At the r2SCAN+rVV10 level, the reaction MoCp2H2 → MoH(C5H5)2* + H* (MoCp2H2 = bis(cyclopentadienyl)dihydridomolybdenum) on bare Co(0001) (0.84 nm² cell) shows a Mo–H separation at the saddle point for the bond that breaks of 2.34 Å, a lower limit of the transition-state imaginary frequency of 299 1/cm and a ΔZPE‡ relative to the separated reactants of -0.24 eV.